We ran PET-MAD-S 1.6 (machine-learned potential) on V(C)× in C1 Ge2 Si5 (Pm, monoclinic) (32-atom cell, μi = μi(pure element)) and found that its formation energy is -0.58 eV.